Simulation summary

tantalum borate (TaBO₄) [I4₁/amd, #141]; HSE06, of the electrons alone, at long wavelengths; refractive index n 2.113; birefringence Δn 0.021
ZrLu₂O₅ [Cmcm, #63]; r²SCAN, of the electrons alone, at long wavelengths; refractive index n 1.927; birefringence Δn 0.059
V₄Ca₇LiO₁₂ [P3m1, #156]; HSE06, of the electrons alone, at long wavelengths; refractive index n 2.000; birefringence Δn 0.031
yttrium orthoaluminate (YAlO₃) [Pbcm, #57]; r²SCANh, of the electrons alone, at long wavelengths; refractive index n 1.942; birefringence Δn 0.027 [measured: YAlO3 (Pnma): refractive index 1.95 (298 K, Ce-activated), size of the birefringence 0.017 (single crystal, at 589 nm)]